Calculated properties

Within optB88-vdW on rev-vdW-DF2 geometries, an ordered monolayer of the alcohol C12H26O (R-OH → RO* + ½ H2, R = dodecyl) on adsorbate-free Mo(110) surface (areal density 4.77 nm⁻², 1-molecule supercell) (remark: not checked against measurements) is found to have a monolayer formation energy per molecule from the uncoated substrate and the vapor (negative values favorable) of -2.99 eV.

Within rev-vdW-DF2, an ordered monolayer of the phosphonic acid C8H19O3P (R-PO(OH)2 → RPO3* + H2, R = octyl) on adsorbate-free Co(0001) surface (areal density 3.17 nm⁻², 1-molecule supercell) (remark: not checked against measurements) is found to have a monolayer formation energy per molecule from the uncoated substrate and the vapor (negative values favorable) of -1.73 eV, a monolayer formation energy per unit area from the uncoated surface and the gas (negative if favourable) of -5.5 eV/nm² and a φ (uncoated substrate) of 5.23 eV.

An ordered monolayer of the carboxylic acid C13H10O2 (R-COOH → RCOO* + H*, R = biphenyl-4-yl, H* on a surface anion) on bare (-111) surface of the monoclinic polymorph of HfO2 (areal density 4.58 nm⁻², 2-molecule supercell) was studied in optB88-vdW on rev-vdW-DF2 geometries (remark: not checked against measurements), where its monolayer formation energy per molecule from the uncoated substrate and the vapor (negative values favorable) equals -3.10 eV.

Within r2SCAN+rVV10 on rev-vdW-DF2 geometries, an ordered monolayer of the aminosilane C16H37NSi (O-H* + R-SiMe2(NMe2) → O-SiMe2R* + HNMe2, R = dodecyl) on α-quartz SiO2(0001) slab with a geminal hydroxyl coverage of 9.7 OH/nm² (areal density 1.95 nm⁻², 2-molecule supercell) (remark: not checked against measurements) is found to have a monolayer formation energy per molecule from the uncoated substrate and the vapor (negative values favorable) of -1.37 eV.

An ordered monolayer of the carboxylic acid C9H18O2 (R-COOH → RCOO* + ½ H2, R = octyl) on bare Cu(100) (5.26 molecules per nm², 2 per cell) was studied in optB88-vdW on rev-vdW-DF2 geometries (remark: not checked against measurements), where its monolayer formation energy per molecule from the uncoated substrate and the vapor (negative values favorable) equals -1.92 eV.

An ordered monolayer of the alcohol C12H26O (R-OH → RO* + ½ H2, R = dodecyl) on adsorbate-free W(110) surface (areal density 4.72 nm⁻², 1-molecule supercell) was studied in rev-vdW-DF2 (remark: not checked against measurements), where its monolayer formation energy per molecule from the uncoated substrate and the vapor (negative values favorable) equals -2.45 eV, its monolayer formation energy per unit area from the uncoated surface and the gas (negative if favourable) equals -11.6 eV/nm² and its φ (uncoated substrate) equals 5.07 eV.

An ordered monolayer of the thiol C6H6S (R-SH → RS* + H*, R = phenyl, H* on a surface anion) on pristine α-Al2O3(0001) (areal density 5.11 nm⁻², 2-molecule supercell) was studied in rev-vdW-DF2 (remark: not checked against measurements), where its monolayer formation energy per molecule from the uncoated substrate and the vapor (negative values favorable) equals -1.51 eV and its monolayer formation energy per unit area from the uncoated surface and the gas (negative if favourable) equals -7.7 eV/nm².

Within r2SCAN+rVV10 on rev-vdW-DF2 geometries, an ordered monolayer of the phosphonic acid C4H11O3P (R-PO(OH)2 → RPO3H* + H*, R = butyl, H* on a surface anion) on bare wurtzite ZnO(10-10) (areal density 2.39 nm⁻², 2-molecule supercell) (remark: not checked against measurements; protons moved, so the layer isn't quite the equation's product) is found to have a monolayer formation energy per molecule from the uncoated substrate and the vapor (negative values favorable) of -3.91 eV.

An ordered monolayer of the carboxylic acid C12H24O3 (R-COOH → RCOO* + ½ H2, R = 11-hydroxyundecyl) on adsorbate-free Ru(0001) surface (areal density 3.97 nm⁻², 1-molecule supercell) was studied in r2SCAN+rVV10 on rev-vdW-DF2 geometries (remark: not checked against measurements), where its monolayer formation energy per molecule from the uncoated substrate and the vapor (negative values favorable) equals -2.38 eV and its φ (uncoated substrate) equals 5.17 eV.

Within r2SCAN+rVV10 on rev-vdW-DF2 geometries, an ordered monolayer of the carboxylic acid C9H18O2 (R-COOH → RCOO* + ½ H2, R = octyl) on pristine (100) face of TiN (areal density 3.74 nm⁻², 1-molecule supercell) (remark: not checked against measurements) is found to have a monolayer formation energy per molecule from the uncoated substrate and the vapor (negative values favorable) of -3.14 eV and a φ (uncoated substrate) of 2.79 eV.

An ordered monolayer of the alcohol C4H10O (R-OH → RO* + H*, R = butyl, H* on a surface anion) on clean anatase TiO2(101) surface (areal density 3.45 nm⁻², 2-molecule supercell) was studied in optB88-vdW on rev-vdW-DF2 geometries (remark: not checked against measurements; protons moved, so the layer isn't quite the equation's product), where its monolayer formation energy per molecule from the uncoated substrate and the vapor (negative values favorable) equals -1.45 eV.

Within r2SCAN+rVV10 on rev-vdW-DF2 geometries, an ordered monolayer of the phosphonic acid C6H7O3P (R-PO(OH)2 → RPO3H* + ½ H2, R = phenyl) on adsorbate-free Ta(110) surface (areal density 3.72 nm⁻², 2-molecule supercell) (remark: not checked against measurements) is found to have a monolayer formation energy per molecule from the uncoated substrate and the vapor (negative values favorable) of -3.63 eV and a φ (uncoated substrate) of 5.00 eV.

Within optB88-vdW on rev-vdW-DF2 geometries, an ordered monolayer of the alkene C8H3F5 (Si-H* + R-CH=CH2 → Si-CH2CH2R*, R = pentafluorophenyl) on dimerized Si(100)-(2×1) with each dimer atom's dangling bond saturated by one H (areal density 3.38 nm⁻², 2-molecule supercell) (remark: not checked against measurements) is found to have a monolayer formation energy per molecule from the uncoated substrate and the vapor (negative values favorable) of -1.94 eV.

Within r2SCAN+rVV10 on rev-vdW-DF2 geometries, an ordered monolayer of the carboxylic acid C12H24O3 (R-COOH → RCOO* + H*, R = 11-hydroxyundecyl, H* on a surface anion) on bare Cu2O(111) (3.23 molecules per nm², 1 per cell) (remark: not checked against measurements; a non-stoichiometric surface may be more stable; protons moved, so the layer isn't quite the equation's product; includes a rearrangement of the surface) is found to have a monolayer formation energy per molecule from the uncoated substrate and the vapor (negative values favorable) of -2.52 eV.

An ordered monolayer of the thiol C12H10S (R-SH → RS* + ½ H2, R = biphenyl-4-yl) on adsorbate-free Ag(111) surface (areal density 3.97 nm⁻², 2-molecule supercell) was studied in BEEF-vdW on rev-vdW-DF2 geometries (remark: not checked against measurements; without the metal adatoms that real thiolates bind), where its monolayer formation energy per molecule from the uncoated substrate and the vapor (negative values favorable) equals -0.78 eV.

An ordered monolayer of the thiol C18H38S (R-SH → RS* + H*, R = octadecyl, H* on a surface anion) on bare (-111) surface of the monoclinic polymorph of ZrO2 (areal density 2.25 nm⁻², 1-molecule supercell) was studied in r2SCAN+rVV10 on rev-vdW-DF2 geometries (remark: not checked against measurements), where its monolayer formation energy per molecule from the uncoated substrate and the vapor (negative values favorable) equals -3.08 eV.